Simulation summary

[HSE06 (partly with r2SCAN force constants) + T-matrix and Boltzmann transport] zinc-blende InP (F-43m), Nb on In's site, charge +2, no free-carrier scattering, 1e20 defects/cm³ (remark: the same calculation in r2SCAN missed its lab check on dopants that give free carriers; the defect's scattering is probably a little low; from a small supercell, whose images affect the defect strongly): mean defect-induced phonon scattering rate at 0.5 THz = 0.069 ns⁻¹, mean defect-induced phonon scattering rate at 1 THz = 1.8 ns⁻¹, mean defect-induced phonon scattering rate at 1.5 THz = 19 ns⁻¹, mean defect-induced phonon scattering rate at 2 THz = 55 ns⁻¹, mean defect-induced phonon scattering rate at 3 THz = 78 ns⁻¹
[DFT-r2SCAN] amorphous In-Ga-Zn-O (In:Ga:Zn = 2:2:1), O atom (bonded to 3 Ga; 3.56 Å from the defect) at interstitial H (charge +1; as a hydroxyl; nearest metals Ga at 2.3 Å, Zn at 2.6 Å, Ga at 2.9 Å, In at 3.1 Å and Ga at 3.2 Å) (remark: such values missed their lab check; a learned potential made the glass; includes a lasting rearrangement of the glass): ¹⁷O NMR quadrupolar coupling parameter C_Q = 5.84 MHz, EFG asymmetry parameter η = 0.34
[DFT-r2SCAN] Ti2AlC (P63/mmc), interstitial Si (remark: not checked against measurements): impurity formation energy of Si with μ_Si = E_bulk(Si) = 0.15 eV
[DFT (LDA)] w-Al0.75Sc0.25N:(Zn,O) with Zn substituting 2.08% of cations and O substituting 2.08% of anions, zero stress, single Al35Sc12ZnN47O SQS, homogeneous polarization switching via the nonpolar h-BN-like phase: spontaneous polarisation along c, taken as half the switched charge = 117.2 μC/cm²
[DFT-HSE06] cristobalite-like germanium diselenide (I-42d), substitutional Gd impurity at the Ge site (remark: not checked against measurements): q_max (stable charge states) = 1 e, lowest stable net charge = -1 e
[ωB97M-V//ωB97X-D3(BJ)] the gas-phase dissociation ZrOF → ZrF + O (remark: not checked against measurements; a ground state's spin is unsure): ΔE_diss(0 K) = 7.52 eV
[harmonic transition-state theory on rev-vdW-DF2] SiCl2CH2CHCH2* → CH2CHCH2* + SiCl2* reaction on silicon-terminated MnP-type RhSi(011) (axes b < a < c) (remark: this method missed its lab check on barriers): log10 of the rate constant of the forward reaction in s⁻¹ at 200 °C = 10.1, log10 of the rate constant of the forward reaction in s⁻¹ at 300 °C = 10.8, log10 of the rate constant of the forward reaction in s⁻¹ at 400 °C = 11.3, log10 k_b (s⁻¹ per site, unit coverages) at 300 °C = 8.3
[LC-ωPBE-D3(BJ)/SMD//B3LYP-D4] cleavage of the Zr–O bond by aqueous F⁻ in the Zr(OH)2F-OZr(OH)3 cluster model of ZrO2, with 3 extra explicit water molecules and 1 M etchant, route where the new group first attaches to the metal (remark: this method missed its lab check; includes the metal's uptake of water; the metal may hold too few waters; forms with a further bridge, which can be much lower, were left out): ΔG of the reactant complex vs. separated reactants (25 °C) = -30.6 kJ/mol, first transition-state free energy with respect to infinitely separated reactants (zirconium–fluorine bond formation and hydrogen transfer, 25 °C) = -17.3 kJ/mol, relative free energy of the pre-cleavage intermediate carrying a new non-aqua ligand on the metal (25 °C, sum of isolated reactants set to zero) = -108.4 kJ/mol, G_rel(TS2) at 25 °C (Zr–O bond rupture, isolated reactants = 0) = -50.8 kJ/mol, Gibbs free energy of the product complex relative to the separated reactants at 25 °C = -61.2 kJ/mol
[r2SCAN-D4//PBE0-D3(BJ)] the gas-phase reaction BiCl2(NiPr2) → BiCl2 + NiPr2 (remark: not checked against measurements): bond dissociation enthalpy (BDE) at 298 K = 163.5 kJ/mol
[DFT-PBEsol] tetragonal BaMg4Si3 (P4/mmm), relaxed using the r2SCAN functional: G/A (ballistic) across (001) = 0.0897 ×10¹⁵ S/m², G/A (ballistic) across (100) = 0.134 ×10¹⁵ S/m², G/A (ballistic) across (110) = 0.141 ×10¹⁵ S/m², G/A (ballistic) across (101) = 0.132 ×10¹⁵ S/m², G/A (ballistic) across (111) = 0.138 ×10¹⁵ S/m²
[harmonic transition-state theory on r2SCAN+rVV10//rev-vdW-DF2] Al(CH3CH(CH2)CH3)2Cl* → Al(CH3CH(CH2)CH3)Cl* + CH3CH(CH2)CH3* on the Al/Co-terminated CoAl(110) surface (remark: the same calculation in rev-vdW-DF2 missed its lab check on barriers; no saddle, as the path falls straight to the products; the slab's lower magnetic state isn't used): log10 of the rate constant of the forward reaction in s⁻¹ at 200 °C = 12.6, log10 of the rate constant of the forward reaction in s⁻¹ at 300 °C = 12.6, log10 of the rate constant of the forward reaction in s⁻¹ at 400 °C = 12.7, log10 k_b (s⁻¹ per site, unit coverages) at 300 °C = 7.0, reactive sticking coefficient at 300 °C (log10) = 0.0
[optB88-vdW//rev-vdW-DF2] CH3CH2CH2CH3 adsorbed on Co/Si-terminated CoSi(100) (remark: the same calculation in rev-vdW-DF2 missed its lab check on binding energies): ΔG_ads (harmonic approximation, 200 °C, 10 Pa) = 0.49 eV, ΔG_ads (harmonic approximation, 300 °C, 10 Pa) = 0.72 eV, ΔG_ads (harmonic approximation, 400 °C, 10 Pa) = 0.95 eV
[DFT-r2SCAN] amorphous In-Ga-O with In:Ga = 3:1, O atom (bonded to 3 In; 3.64 Å from the defect) at an O vacancy (charge +2; the missing O was bonded to 3 In and 1 Ga; nearest metals In at 2.2 Å, Ga at 2.3 Å, In at 2.3 Å, In at 2.8 Å and Ga at 3.1 Å) (remark: such values missed their lab check; a learned potential made the glass): ¹⁷O NMR quadrupolar coupling parameter C_Q = 3.10 MHz, EFG asymmetry parameter η = 0.23
[DFT-r2SCAN] interstitial nitrogen at the coincidence boundary between NiAl(110) and the O-terminated (0001) surface of α-quartz SiO2, one impurity atom per 1.74 nm², near-coincidence match of 15:8 surface cells, in-plane rotation 30°, misfit accommodated by straining SiO2 2.9% and 0.8% (remark: this method missed its lab check; an idealized interface, with no sites tried inside the SiO2; the partner has distorted; the fracture surfaces are metastable; the conductor would break within itself first; the bare oxygen-rich face may have a lower form): Rice-Wang change in work of separation per solute atom, solute on the NiAl fracture surface (negative if embrittling) = -0.36 eV, W_sep(segregated) − W_sep(clean) per unit area, solute on the NiAl fracture surface = -0.03 J m-2
[scalar-relativistic ωB97M-V] H–Se pair (neutral atoms, isolated), lowest electronic state found, relative to the separated-atom limit (remark: not checked against measurements): V(r = 0.6 Å) = 47.24 eV, V(r = 0.7 Å) = 26.95 eV, V(r = 0.8 Å) = 14.48 eV, V(r = 0.9 Å) = 6.824 eV, V(r = 1 Å) = 2.175 eV, V(r = 1.1 Å) = -0.586 eV
[DFT-r2SCAN] amorphous InGaZnO4 (a-InGaZnO4), Zn atom (bonded to 4 O; 2.45 Å from the defect) at interstitial H (charge +1; as a hydroxyl; nearest metals Zn at 2.5 Å, Zn at 2.5 Å, In at 2.6 Å, Zn at 2.7 Å and Ga at 3.1 Å) (remark: not checked against measurements; a learned potential made the glass; includes a lasting rearrangement of the glass; without the cell's charged background, about 0.2 eV higher per unit of positive charge; with the core hole its sign may differ): initial-state chemical shift of the Zn 1s binding energy from its mean in the defect-free film = 0.06 eV, initial-state zinc 1s core-electron binding energy minus that of the same atom without the defect = -0.07 eV
[rev-vdW-DF2] single P_Si defect 2.5 Å beneath the Si-terminated t-MoSi2(112) surface: P height above the topmost atoms of the clean surface = -2.47 Å, off-site displacement of P = 0.04 Å, shortest d(P–Mo) = 2.55 Å, shortest d(P–Si) = 2.55 Å, net Bader charge of P = -0.68 e, maximum host-atom displacement Δr_max = 0.17 Å
[PBE0-D3(BJ)] the gas-phase reaction ZrBr4 + HF → ZrFBr3 + HBr (remark: not checked against measurements; the barrier from the reactants' complex may be much higher): apparent enthalpy barrier of the single step at 298 K, relative to infinitely separated reactants = 2.5 kJ/mol, Eyring activation entropy of one step at 298 K and 1 bar, with separated reactants as reference = -126 J/(mol K)
[PBE0-D3(BJ)//ωB97X-D3(BJ)] gas-phase dissociation SiH2(py) → SiH(py) + H, py: pyridine (remark: not checked against measurements): ΔE_diss(0 K) = 2.86 eV
[HSE06 (relaxed in HSE06) + transition-state theory with r2SCAN prefactors] interstitial hydrogen in amorphous indium zinc oxide (In:Zn = 1:2), structure 4, 156 atoms per cell (remark: a learned potential made the glass; the activation energy is too high, to judge by measurements): defect diffusivity at 100 °C in charge state +1, as log10(D in cm²/s) = -16.8, defect diffusivity at 200 °C in charge state +1, as log10(D in cm²/s) = -13.5, defect diffusivity at 300 °C in charge state +1, as log10(D in cm²/s) = -11.4, defect diffusivity at 400 °C in charge state +1, as log10(D in cm²/s) = -10.0
[PBEsol on rescaled r2SCAN geometries] hexagonal tungsten carbide (P-6m2), unsupported (10-10) film with a thickness of 1.26 nm, made, [0001] transport at 300 K, 10 atomic planes, top and bottom surfaces differ, upper one terminated by C (remark: not checked against measurements; functionals differ widely on its moments): ballistic-limit G/W (chemical potential shift Δμ = -0.2 eV) = 10.4 G₀/nm, ballistic-limit G/W (chemical potential shift Δμ = -0.1 eV) = 10.7 G₀/nm, ballistic-limit G/W (chemical potential shift Δμ = +0.1 eV) = 11.1 G₀/nm, ballistic-limit G/W (chemical potential shift Δμ = +0.2 eV) = 10.4 G₀/nm
[PBE0-D3(BJ)//ωB97X-D3(BJ)] gas-phase dissociative ionization e⁻ + Mo(C4H6)(CO)4 → Mo(CO)4 + 1,3-C4H6⁺ + 2 e⁻, ligand: butadiene (remark: not checked against measurements): thermodynamic threshold energy at 0 K = 10.76 eV
[PBE0-D3(BJ)//ωB97X-D3(BJ)] bimolecular gas-phase abstraction step H + WF5 → WF4 + HF (remark: the same calculation in ωB97M-V missed its lab check on transition metals' reaction enthalpies; strong spin-orbit coupling is left out): enthalpy change of the reaction at 298 K = -92.4 kJ/mol
[ωB97M(2) with measured sublimation enthalpies] the reaction Ru(cymene)(tmm)(g) + 4 CH3CH2OH(g) → Ru(s) + 4 CH3CHO(g) + 7 C2H4(g), cymene: p-cymene, tmm: trimethylenemethane (remark: the same calculation in ωB97M-V missed its lab check): reaction enthalpy at 298 K = 5.67 eV
[HSE06 on r2SCAN+rVV10 geometries] ZrO2 + 6.25 at.% Al (cation basis), orthorhombic Pbca, antipolar, with 1.56% of O sites empty to balance the dopant charge, in-plane lattice fixed to the polar phase's (111) plane at +2% biaxial strain, most stable orientation of this phase, one Zr30Al2O63 special quasirandom structure (remark: not checked against measurements; the polar phase is strongly distorted): energy relative to the polar orthorhombic Pca2_1 film = 46.0 meV per formula unit
[transition-state theory on optB88-vdW//r2SCAN+rVV10] clean (110) surface of molybdenum, reaction Mo(PhEt)2 → C16H19Mo* + H* (by C-H scission; Mo(PhEt)2 = bis(ethylbenzene)molybdenum) at a full inhibitor layer of pyridine (bound by pyridine → C5H4N* + ½ H2; 4.6 per nm²), 1.54 nm² slab cell, gas phase at 10 Pa (remark: not checked against measurements; with estimated vibrations): Arrhenius activation energy of the reaction from the adsorbed state at 250 °C = 1.76 eV, log10 of the rate constant from the adsorbed state in s⁻¹ at 250 °C = -4.4, log k_b (base 10, backward reaction, s⁻¹) at 250 °C = 8.0
[r2SCAN+rVV10//rev-vdW-DF2] reaction Hdmap* → dmap* + H* on Cu(111), Hdmap: 1-dimethylamino-2-propanol, dmap: 1-dimethylamino-2-propoxide (remark: the same calculation in rev-vdW-DF2 missed its lab check): energy barrier for the surface reaction from the adsorbed initial state = 0.90 eV, TS energy vs. gas-phase reactant = -0.17 eV
[harmonic transition-state theory on rev-vdW-DF2] *Rh(CH2CHCH2)3 → *Rh(CH2CHCH2)2(CH2CHCH) + *H on Rh(111) predosed with hydrogen to 12.7 atoms nm⁻², in-plane cell area 1.57 nm² (remark: this method missed its lab check on clean surfaces' barriers; may be too fast, as any rise to the separated fragments isn't counted): log10 of the rate constant of the forward reaction in s⁻¹ at 200 °C = 8.0, log10 of the rate constant of the forward reaction in s⁻¹ at 300 °C = 8.8, log10 of the rate constant of the forward reaction in s⁻¹ at 400 °C = 9.4
[ωB97M(2)//PBE0-D3(BJ)] gas-phase reaction AlEtCl2 → AlHCl2 + C2H4 (remark: the same calculation in ωB97M-V missed its lab check): one-step activation enthalpy at 298 K = 159.7 kJ/mol
[DFT-r2SCAN] hexagonal Al3Ir (P63/mmc), Ir–vacancy pair on the Al sublattice (remark: not checked against measurements; a lower form of the defect may exist; the crystal distorts easily, so it may depend on the cell; may not be converged with the cell's size): E_b for Al vacancy and Ir on Al's site (> 0 is attractive) = -0.66 eV
[HSE06 (partly with r2SCAN force constants) + T-matrix and Boltzmann transport] β-silicon nitride (P63/m), Al interstitial, charge +3, defect conc. 1E20 cm-3, w/o free-carrier scattering (remark: the same calculation in r2SCAN missed its lab check on dopants that give free carriers; the defect's scattering is probably a little low; this method makes the pure crystal's conductivity far too high): average inverse relaxation time for phonon-defect scattering at 2 THz (force-constant change ΔK only) = 0.39 ns⁻¹, average inverse relaxation time for phonon-defect scattering at 3 THz (force-constant change ΔK only) = 4.6 ns⁻¹, average inverse relaxation time for phonon-defect scattering at 4 THz (force-constant change ΔK only) = 8.0 ns⁻¹, average inverse relaxation time for phonon-defect scattering at 6 THz (force-constant change ΔK only) = 110 ns⁻¹, average inverse relaxation time for phonon-defect scattering at 8 THz (force-constant change ΔK only) = 100 ns⁻¹, average inverse relaxation time for phonon-defect scattering at 12 THz (force-constant change ΔK only) = 100 ns⁻¹
[DFT-HSE06] Li/Sc co-substituted wurtzite ZnO with cation-site fractions of 16.7% Li and 16.7% Sc, zero stress, one Zn32Li8Sc8O48 special quasirandom structure (SQS) (remark: the same calculation in r2SCAN+rVV10 missed its lab check): high-frequency relative permittivity ε_∞ perpendicular to c = 3.54, extraordinary component of the high-frequency dielectric tensor, E ∥ c = 3.59